First-principles data

We ran r2SCAN + one-dimensional multiphonon theory with HSE06 coupling on O replacing N paired with O in an interstitial position (O_N–O_i) in β-silicon nitride (3-coordinate N site, mean N–Si bond length 1.73 Å, spin-only moments 1 μB (charge 0) and 0 μB (charge -1)) (remark: from an extrapolated curve; near or past the s-wave limit, so it only shows fast capture; such values missed their lab check badly, and real capture can be far faster) and found that its σ_p(T = 300 K) for direct multiphonon capture of a hole at a defect of charge -1 is 4.1e-14 cm². When Sc replacing Mg (Sc_Mg) in magnesium oxide (μ_tot(q = +1) = 0 μB, μ_tot(q = 0) = 1 μB) is calculated with DD-r2SCAN + one-dimensional multiphonon theory with HSE06 coupling (remark: the carrier changes its orbital on the way; from an extrapolated curve; other routes probably dominate; such values missed their lab check badly, and real capture can be far faster), the direct MPE electron capture cross section at 300 K (initial charge +1) is 2.5e-16 cm².